{"compound": "ordered PtSe0.125S0.875", "space_group": "No. 1", "system": "-1.6% uniaxial strain along [010]", "method": "DFT (PBEsol)", "V/N [Å^3/atom]": 17}
{"compound": "Ag2Sb2MnS6", "space_group": "No. 12", "method": "MACE-MPA-0 (machine-learned potential)", "V/N [Å^3/atom]": 22}
{"compound": "Co4Ag3Al", "space_group": "No. 8", "method": "LDA (VWN)", "magnetization M [μ_B/atom]": 0.7}
{"compound": "LaBiIn2O6", "space_group": "No. 31", "system": "+0.5% biaxial strain in the (010) plane", "method": "DFT (PBEsol)", "50th-percentile optical transition energy [eV]": 6.301, "strain-induced change in total energy [meV/atom]": 0.335, "average in-plane stress (tensile positive) [GPa]": 0.977}
{"compound": "AlS2", "space_group": "No. 2", "system": "on the lattice of GaS2", "method": "DSH", "calculated VBM–CBM gap [eV]": 3.2}
{"compound": "K2Cu", "space_group": "No. 191", "method": "WC", "formation energy from the elements [eV/atom]": 0.6}
{"compound": "wurtzite zinc monosulfide", "method": "GW (G0W0@LDA)", "calculated VBM–CBM gap [eV]": 3.5, "experiment": "band gap 3.91 eV (2H, 2 K, gap at Gamma)"}
{"compound": "ordered In0.875Ga0.125Se0.5S0.5", "space_group": "No. 156", "system": "at 0.5 GPa", "method": "r2SCAN+D3(BJ)", "CBM effective mass [m0]": 0.18}
{"compound": "LiAgAl2Sn2Se8", "space_group": "Imm2", "system": "+1.5% uniaxial strain along [001]", "method": "r2SCAN meta-GGA", "longest Ag–neighbour distance in the first coordination sphere [Å]": 2.616, "average transverse strain [%]": -0.571}
{"compound": "FeCo2Al", "space_group": "No. 123", "system": "on the lattice of FeCo2Sn", "method": "rMS-RPBEl", "magnetization M [μ_B/atom]": 1.3, "experiment": "unstrained FeCo2Al (Fm-3m): saturation moment per atom 1.32 μB (low temperature compared to Tc, SQUID magnetometry)"}
{"compound": "InBPSb", "space_group": "No. 156", "system": "-2.4% uniaxial strain along [1-100]", "method": "DFT (PBEsol)", "V/N [Å^3/atom]": 21}
{"compound": "CBr2Se4", "space_group": "No. 33", "method": "HSE06+D3", "calculated E_g^dir [eV]": 2.657}
{"compound": "CrMn3Ni2", "space_group": "Amm2", "system": "at 8 GPa", "method": "mBEEF", "density of states within about 0.2 eV of the Fermi energy [states/eV per atom]": 1.212}
{"compound": "V2MoSe4Te2", "space_group": "No. 156", "system": "on the lattice of Ta2MoSe4Te2", "method": "r2SCAN meta-GGA", "magnetization M [μ_B/atom]": 0.2}
{"compound": "AsOF", "space_group": "No. 4", "method": "HSE06+D3(BJ)", "V/N [Å^3/atom]": 17}
{"compound": "TaPt3", "space_group": "No. 225", "method": "r2SCAN meta-GGA", "calculated VBM–CBM gap [eV]": 0.0}
{"compound": "C4H9N", "space_group": "No. 14", "system": "+6.75% shear strain between [100] and [010]", "method": "HSE06+D3", "remark": "doubtful: the cell may not be fully relaxed", "calculated E_g^dir [eV]": 5.596, "hole effective mass (harmonic mean over directions) [m0]": 3.320}
{"compound": "TiNiPtAl", "space_group": "No. 216", "method": "HSE06 hybrid DFT", "V/N [Å^3/atom]": 14}
{"compound": "UFeS3", "space_group": "No. 63", "system": "+0.8% uniaxial strain along [001]", "method": "SevenNet-l3i5 (machine-learned potential)", "V/N [Å^3/atom]": 17}
{"compound": "Y2Mo2O7", "space_group": "Fd-3m", "method": "TASK", "density of states within about 0.4 eV of the Fermi energy [states/eV per atom]": 0.205, "spin polarization near the Fermi level [%]": 100, "largest local magnetic moment (spin contribution) [μ_B]": 1.886}
{"compound": "TiMo2TaS8", "space_group": "P-6m2", "system": "+0.8% uniaxial strain along [1-100]", "method": "rev-vdW-DF2", "density of states within about 0.4 eV of the Fermi energy [states/eV per atom]": 0.315, "strain-induced change in total energy [meV/atom]": 0.537, "tension-positive uniaxial stress [GPa]": 1.369}
{"compound": "ordered Sr0.5Ca0.5HfO3", "space_group": "No. 121", "method": "r2SCAN meta-GGA", "formation energy from the elements [eV/atom]": -3.7}
{"compound": "RhPt3Pd2", "space_group": "No. 123", "method": "DFT (PBEsol)", "V/N [Å^3/atom]": 15}
{"compound": "VNbTaO6", "space_group": "P42nm", "method": "SCAN+rVV10", "remark": "not the ground state", "magnetization M [μ_B/atom]": 0.3}
{"compound": "krypton", "space_group": "No. 229", "method": "PET-OMAD-S+D3(BJ) (machine-learned potential)", "V/N [Å^3/atom]": 91}
{"compound": "CoNi2In", "space_group": "No. 123", "method": "PET-OMat-S (machine-learned potential)", "remark": "without LO-TO splitting", "highest phonon wavenumber at q = 0 (without LO–TO splitting) [cm^-1]": 234}
{"compound": "CoPtSe4", "space_group": "No. 1", "method": "r2SCAN meta-GGA", "remark": "doubtful: it includes the strain energy of another functional's geometry", "formation energy from the elements [eV/atom]": -0.4}
{"compound": "magnesium germanium diphosphide", "space_group": "No. 122", "system": "at 1.5 GPa", "method": "DFT (PBEsol)", "V/N [Å^3/atom]": 22}
{"compound": "GdCuAl4Ge2", "space_group": "R-3m", "method": "HSE06 hybrid DFT", "remark": "doubtful: it includes the strain energy of another functional's geometry", "formation energy from the elements [eV/atom]": -0.4}
{"compound": "R-diniobium pentoxide", "system": "-1.5% biaxial strain in the (100) plane", "method": "r2SCAN meta-GGA", "CBM effective mass [m0]": 0.59, "experiment": "Nb2O5 (α): electron mass 4 m_e (oxygen-deficient, n-type, Seebeck effect)"}
{"compound": "SrCaPdNiAs4", "space_group": "P1", "system": "+1% uniaxial strain along [100]", "method": "r2SCAN meta-GGA", "density of states within about 0.4 eV of the Fermi energy [states/eV per atom]": 0.368, "strain-induced change in total energy [meV/atom]": 0.332, "tension-positive uniaxial stress [GPa]": 0.552}
{"compound": "Ca2MnBr6", "space_group": "No. 148", "method": "Hartree-Fock", "calculated VBM–CBM gap [eV]": 12.2}